{"formula": "gaseous Ti(C15H27N2)(C7H7) (C15H27N2 has SMILES CC(C)(C)c1nc(C(C)(C)C)c(C(C)(C)C)[n-]1, C7H7 has SMILES C1=CC=C[CH-]C=C1)", "case": "of the crystal in space group P21/c, Z = 4 (primitive cell), hypothetical packing adopted from the Zr analogue", "xc": "r2SCAN on geometries relaxed in each spin", "energy of the S = 1 state relative to the S = 0 state [kJ/mol]": 91}